Computed values

Compound, Symmetry, Functional, Remark, Magnetic moment [μ_B/atom]
Li₂RbAsS₄, I4̄2m, r2SCAN+rVV10, -, 0.0
SnBa₃N, P4/mmm, PBE, -, 0.1
TaLiS₂, R3m, r2SCAN, -, 0.0
Au₃Se₂Br, Cmcm, r2SCAN+rVV10, -, 0.0
Ca₂BaAs₂, P3̄m1, r2SCAN+rVV10, -, 0.0
cesium perchlorate, R3m, HSE06, -, 0.0
mercuric fluoride, P4/nmm, PBE, -, 0.0
Al₃CdLa₂, Pmm2, r2SCAN, -, 0.2
Na₃OI, P6₃/mmc, r2SCAN, -, 0.0
Sc₃Fe₅O₁₂, P1, PBE, -, 0.8
PdBaP₂, Cmcm, PBEsol, -, 0.0
VTiRb₂Br₆, P3̄m1, r2SCAN+U+rVV10, -, 0.0
I-copper tungsten sulfide, -, HSEsol, -, 0.0
Ga₄Ni₃CoMn, P4/mmm, r2SCAN, the magnetic order is undecided, 0.6
Ti₅K₂O₈N₂, C2/m, r2SCAN+rVV10, -, 0.0
BaI₈, Cmme, PBE, -, 0.0
KRh4Zn2P2, P4/mmm, r2SCAN, -, 0.0
SiI2F2, P21/m, r2SCAN+D4, -, 0.0
InDyNa₂Se₄, R3̄m, r2SCAN+rVV10, 4f moments left out, 0.0
OsMn₆Ge, Fm3̄m, r2SCAN, the magnetic order is undecided, 0.8
CaLa2MgAl2, Cmmm, r2SCAN, -, 0.0
Ni₂Co₂FeY, Cmmm, r2SCAN, -, 1.1
Ba2CuO2Cl, R-3m, PBE, -, 0.0
hexagonal Laves phase Be₂Re, -, r2SCAN, -, 0.0
aluminum telluride, Cc, HSE06, -, 0.0
strontium perchlorate, Fddd, r2SCAN, -, 0.0
Ni₄CaB, P6/mmm, r2SCAN, -, 0.0
Fe₂SmBaO₅, P4/mmm, HSE06, 4f moments left out, 0.0
K₂Cs₂OI₂, I4/mmm, r2SCAN+rVV10, -, 0.0
Fe3Ti5O12, P1, r2SCAN+U, -, 0.5
AgAuS, Cmcm, HSEsol, -, 0.0
Co₂Mn₂B, Ibam, r2SCAN, -, 0.0